- ordered Sc₂Ni₃Sn₀.₅Ge₁.₅ (space group Pm, No. 6): BEEF-vdW density of electronic states g(E) within roughly 0.4 eV on either side of the Fermi level 0.672 states/eV per atom, energy relative to the composition-weighted average of Sc₂Ni₃Sn₂ and Sc₂Ni₃Ge₂ in their R3m forms 10.23 meV per atom
- Ti3Ir2Sn3 (space group P-62m): r2SCAN-L density of electronic states g(E) within roughly 0.4 eV on either side of the Fermi level 0.735 states/eV per atom